Computed values

compound, symmetry, case, theory, γ_surf [J m-2]
Zr2Cr3Mn, C2/m, "(110) surface, ending in half a plane of Cr over Zr", r²SCAN, 2.27
Co2NdB2, #139, "(001) facet, outermost layer half a plane of Nd, subsurface B", r²SCAN, 1.82